crystal, symmetry, case, theory, result
LiLaCdTeO6, R3, (0001) surface, r²SCAN+rVV10, specific surface energy 0.9 J/m2
FePdPt, Cmmm, -, "r²SCAN with spin-orbit coupling, self-consistent", self-consistent r2SCAN magnetocrystalline anisotropy constant K 3.11 MJ/m³; magnetocrystalline anisotropy energy (MAE) per magnetic atom from self-consistent r²SCAN calculations 0.831 meV